Computed values

1. V8N (C2/m), (31-1) surface: r2SCAN surface formation energy 2.90 J/m²
2. Ca3Ag3Ga8 (Immm), (012) slab: r2SCAN surface formation energy 0.98 J/m²
3. CaFeF5 (P21/c), (011) slab: r2SCAN+U surface formation energy 0.53 J/m²
4. Ba3Pt (Cmmm), (150) slab: r2SCAN surface formation energy 0.29 J/m²
5. Bi2In3GaSe9 (P21/m), (101) slab: r2SCAN+rVV10 surface formation energy 0.32 J/m²
6. Pb16Tm7ScSb8O48 (C2), (11-1) surface: r2SCAN surface formation energy 0.84 J/m²
7. Ni5Ge3 (C2/c), (021) slab, treated as non-magnetic: r2SCAN surface formation energy 1.55 J/m²
8. Pt2AlTe6 (P-31m), (0001) surface: r2SCAN+D4 surface formation energy 0.16 J/m²
9. MnGe2Se4 (P21/m), (001) slab: r2SCAN+rVV10 surface formation energy 0.18 J/m²
10. TmNiC2 (Amm2), (102) slab, treated as non-magnetic: r2SCAN surface formation energy 1.78 J/m²
11. Ag2PbSe3 (Cc), (021) slab: r2SCAN+rVV10 surface formation energy 0.37 J/m²
12. Li2SrSiO4 (P3121), (10-14) surface: r2SCAN surface formation energy 1.10 J/m²
13. PbFCl-type CaBrF (P4/nmm), (001) slab: r2SCAN surface formation energy 0.04 J/m²
14. Ti4Zn2O (C2/m), (100) surface: PBEsol surface formation energy 1.85 J/m²
15. Ca2MnGe2O7 (P-421m), (111) slab: r2SCAN (remark: may be polar) surface formation energy 0.85 J/m²
16. YSn2 (Cmcm), (130) slab: r2SCAN surface formation energy 0.89 J/m²
17. Pt6Si5 (P21/m), (10-1) surface: RPBE surface formation energy 1.26 J/m²
18. TbScS3 (Pnma), (001) slab: r2SCAN surface formation energy 0.87 J/m²
19. MnNiAs (P-62m), (10-11) slab: r2SCAN surface formation energy 1.13 J/m²
20. Tl2ZrS3 (P21/m), (100) slab: r2SCAN+rVV10 surface formation energy 0.28 J/m²
21. CsCd4As3 (P4/mmm), (001) slab: r2SCAN+rVV10 (remark: may be polar) surface formation energy 0.58 J/m²
22. Ag3SnTe4 (I-42m), (001) surface: r2SCAN surface formation energy 0.28 J/m²
23. KMo3Te3 (P63/m), (11-20) surface: r2SCAN+rVV10 surface formation energy 0.34 J/m²
24. ThIr2Si2 (P4/nmm), (112) slab: r2SCAN surface formation energy 1.72 J/m²